DFT results

trigonal Co1 K1 Mn2 O6 (P3̄1m) | r²SCAN+U | shear elastic modulus: 39 GPa | Young modulus: 98 GPa
cubic Ge3 Tc4 Zr1 (Im3̄m) | r2SCAN | shear elastic modulus: 89 GPa | Young modulus: 235 GPa
stolzite (PWO) | r2SCAN | shear elastic modulus: 26 GPa | Young modulus: 71 GPa
monoclinic Ga3 P1 Te3 (Cc) | r2SCAN | shear elastic modulus: 27 GPa | Young modulus: 66 GPa
Y2Cu3O6 (C2/m) | r²SCAN+U | shear elastic modulus: 51 GPa | Young modulus: 136 GPa
tetragonal ordered Mg₀.₅Cd₀.₅GeP₂ (I4̄) | r2SCAN | shear elastic modulus: 37 GPa | Young modulus: 95 GPa
monoclinic As6 Ga2 In4 Sr3 (P2/m) | r2SCAN | shear elastic modulus: 33 GPa | Young modulus: 82 GPa
tetragonal Al3 Mn1 Os1 (P4/mmm) | r2SCAN | shear elastic modulus: 95 GPa | Young modulus: 236 GPa
CuNi4O5 (C2/m) | r²SCAN+U+rVV10 | shear elastic modulus: 95 GPa | Young modulus: 248 GPa
Ba3Cu26O16 (C222) | r²SCAN+U | shear elastic modulus: 8 GPa | Young modulus: 23 GPa
AlTiCl6 (P-31m) | r²SCAN+U+rVV10 | shear elastic modulus: 8 GPa | Young modulus: 20 GPa
trigonal Al4 C4 Li1 Lu1 (P3̄m1) | r2SCAN | shear elastic modulus: 107 GPa | Young modulus: 246 GPa
tetragonal Be2 P2 S1 Si1 (I4̄m2) | r2SCAN | shear elastic modulus: 73 GPa | Young modulus: 176 GPa
monoclinic ordered Na₃BiMgHg₀.₅Cd₀.₅O₆ (P2) | r2SCAN | shear elastic modulus: 51 GPa | Young modulus: 129 GPa
Au3NbTe4 (Fmm2) | r²SCAN+rVV10 | shear elastic modulus: 18 GPa | Young modulus: 46 GPa
tetragonal Pb4 Sr1 Te5 (I4/mmm) | r²SCAN+rVV10 | shear elastic modulus: 25 GPa | Young modulus: 62 GPa
orthorhombic Co1 O4 Rh1 Sr1 (Pnma) | r2SCAN | shear elastic modulus: 100 GPa | Young modulus: 256 GPa
monoclinic B2 Be2 O5 (C2) | r2SCAN | shear elastic modulus: 168 GPa | Young modulus: 403 GPa
GaB4N5 (P3) | r2SCAN | shear elastic modulus: 205 GPa | Young modulus: 505 GPa
hexagonal Ag1 Li1 Te3 V2 (P6₃mc) | r2SCAN | shear elastic modulus: 29 GPa | Young modulus: 75 GPa
rhombohedral As1 N1 Y2 (R3̄m) | r2SCAN | shear elastic modulus: 65 GPa | Young modulus: 164 GPa
rhombohedral Al1 B6 O18 Sr6 Y1 (R3̄) | r2SCAN | shear elastic modulus: 50 GPa | Young modulus: 128 GPa
cubic Ga1 Li2 Mg1 (F4̄3m) | r2SCAN | shear elastic modulus: 26 GPa | Young modulus: 63 GPa
hexagonal B3 Ru1 (P6̄m2) | r2SCAN | shear elastic modulus: 180 GPa | Young modulus: 449 GPa